Calculated properties

At the DFT-HSE06 level, rhombohedral MoV2TaO6 in No. 146 (remark: doubtful) shows a computed band gap of 2.0 eV.
At the MACE-MPA-0 (machine-learned potential) level, tetragonal Zn5Ni4Ir in No. 123 shows a volume of 12 Å³ per atom.
At the DFT-HSE06 level, tetragonal InBN2 in No. 115 (+1.5% strain applied along the [001] axis) shows a computed band gap of 1.9 eV.
At the DFT (LDA) level, orthorhombic Bi2S2Se in No. 71 shows a shear modulus (Hill average) of 14.02 GPa, a Young's modulus (Hill average) of 37.73 GPa, a Poisson's ratio (Hill average) of 0.345, a longitudinal speed of sound in a polycrystal of 3.017 km/s and a transverse speed of sound in a polycrystal of 1.466 km/s.
According to MS0, monoclinic BeMg3O4 in No. 8 has a volume of 10 Å³ per atom.
At the DFT-HSE06 level, Sc2Ru4BCSi2 in Amm2 shows a volume of 13 Å³ per atom.
According to DFT-r2SCAN, orthorhombic GaNi4Hf in No. 65 has an electron-phonon coupling constant λ of 0.294 and an electrons' mean free path at 300 K of 7.026 nm.
At the optB86b-vdW level, trigonal Au2Pt2Mo in No. 164 (+2% strain applied along the [1-100] axis) shows a density of states within about 0.2 eV of the Fermi level of 0.864 states/eV per atom.
At the evGW0@PBEsol level, monoclinic Zr4HfS10 in No. 12 shows a computed smallest direct gap of 2.017 eV.
According to DFT-r2SCAN, TiCuZnGe in Pmmm has a density of 7.348 g/cm³, a mean distance to the nearest neighbour of 2.640 Å, a lattice constant a of 3.721 Å, a lattice constant b of 3.746 Å, a lattice constant c of 4.044 Å and a mean distance from the Ge site to its 12 nearest neighbours of 2.715 Å.
At the DFT-PBEsol level, cubic ScYF6 in No. 225 (lattice parameters set to YGaF6 values) shows a computed band gap of 7.3 eV.
According to optB88-vdW, CdBiP in C2 (remark: doubtful: it includes the strain energy of another functional's geometry) has a formation energy of 0.1 eV per atom.